Calculated properties

r2SCAN gives Pd2Pt8Al [#71] a small-sphere absorption in water over the 400–700 nm range of 13 μm²/μm³ and a small-sphere absorption in water over the 700–1350 nm range of 2.5 μm²/μm³.
r2SCAN gives HfTa2Mn3 [#123] an elastic stiffness constant C11 of 427 GPa, an elastic stiffness constant C12 of 116 GPa, an elastic stiffness constant C13 of 115 GPa, an elastic stiffness constant C33 of 420 GPa, an elastic stiffness constant C44 of 77.7 GPa and an elastic stiffness constant C66 of 80.4 GPa.